Calculated properties

[RPBE on rescaled rev-vdW-DF2 geometries] Ir in place of one Mo atom 2.4 Å below the Si-terminated hexagonal MoSi2(10-11) surface (remark: the same calculation in rev-vdW-DF2 missed its lab check on pure metals): E_sub (Ir replacing Mo, solid Ir and Mo as references) = -0.06 eV, energy change on moving the impurity to this site from an equivalent site 4.6 Å below the surface = -0.64 eV
[r2SCAN+rVV10 on rescaled rev-vdW-DF2 geometries] Ni in place of one Ti atom 1.3 Å below the Si-terminated C49-TiSi2(021) surface, axes a < c < b, Ni relaxes off the site (remark: the same calculation in rev-vdW-DF2 missed its lab check on pure metals; the real surface would probably be partly covered by its own adatoms): substitutional defect formation energy E_f (μ_Ni from ferromagnetic bulk Ni, μ_Ti from bulk Ti) = 2.11 eV, energy change on moving the impurity to this site from an equivalent site 4.5 Å below the surface = -0.61 eV